Calculations on a surface Ga atom (bonded to 3 O, and to C of the adsorbate; 2.0 Å below the adsorbate-free surface's top heavy atom) beside reacted AlEt3 (split into C4H10Al (on O) and C2H5 (on Ga)) on amorphous InGaZnO4 with 6.9 OH per nm² (coverage 0.86 per nm²) with r2SCAN ΔSCF on r2SCAN+rVV10 geometries (remark: its lab check passed, but had no case like this; one small patch, and a learned potential made the glass; the surface is metastable, as it has a lower form; other products may be lower) yield a XPS chemical shift of Ga 2p3/2 from the substrate component of -0.11 eV, an initial-state contribution to the substrate-referenced gallium 2p3/2 binding-energy shift of -0.07 eV and a Ga 2p3/2 core-level shift from the substrate line (final-state part only) of -0.04 eV.